First-principles data

Task: estimate the r2SCAN+rVV10 result for the reaction MoCl5 → MoCl4* + Cl* at a full inhibitor layer of thiophene (bound by thiophene → C4H3S* + ½ H2; 3.9 per nm²), less one molecule per cell, on TiN (100), bare (surface cell area 1.78 nm²).
Answer: Bader charge on the reacting Ti atom in the transition state 1.95 e, Bader charge on the reacting Mo atom in the transition state 1.68 e and Bader charge on the reacting Cl atom in the transition state -0.66 e